Within WC, monoclinic HgMoO4 (C2/c) (+1.2% equibiaxial strain in (100)) is found to have a calculated band gap of 2.32 eV.
orthorhombic AgC4N4Pt (Cmcm) (in the unit cell of NiAgC4N4) was studied in mTASK, where its calculated band gap equals 0.00 eV.
Within evGW0@r²SCAN, monoclinic BaBr2H6Sr3 (Cm) is found to have a calculated band gap of 4.16 eV.
Within HSE12+SOC, BaSr2ZrAl2O9 (P-3m1) (+0.5% biaxial strain in the (0001) plane) is found to have a calculated band gap of 0.00 eV.